DFT results

Ga1 Ir1 Mn1 V1 (I-4m2, tetragonal) by r2SCAN meta-GGA -> V atomic magnetic moment μ(V) -1.46 μ_B, Mn atomic magnetic moment μ(Mn) 3.25 μ_B, Ir atomic magnetic moment μ(Ir) 0.18 μ_B, Ga atomic magnetic moment μ(Ga) -0.04 μ_B
Gd4 Pt1 Si3 (Pm, monoclinic) by r2SCAN meta-GGA -> Pt atomic magnetic moment μ(Pt) -0.06 μ_B
F15 V1 Zr3 (R-3c, rhombohedral) by r2SCAN+U -> V atomic magnetic moment μ(V) 1.56 μ_B
Ca3Co4Ga2 (C2/m) by r2SCAN meta-GGA -> Ga atomic magnetic moment μ(Ga) -0.05 μ_B
C₁₀H₁₆Cl₄CoN₆O₂ (C2/c, monoclinic) by r2SCAN+rVV10 -> Co atomic magnetic moment μ(Co) 2.48 μ_B
Cl12 Fe1 Rb4 Te1 (P4/mmm, tetragonal) by r2SCAN+U+rVV10 -> Fe atomic magnetic moment μ(Fe) 4.00 μ_B, Te atomic magnetic moment μ(Te) -0.08 μ_B
La2Ni9Sb (Cmmm) by r2SCAN meta-GGA -> La atomic magnetic moment μ(La) -0.03 μ_B
Fe2 Ni1 Pd1 (P4/mmm, tetragonal) by r2SCAN meta-GGA -> Fe atomic magnetic moment μ(Fe) 3.11 μ_B, Ni atomic magnetic moment μ(Ni) 0.81 μ_B, Pd atomic magnetic moment μ(Pd) 0.34 μ_B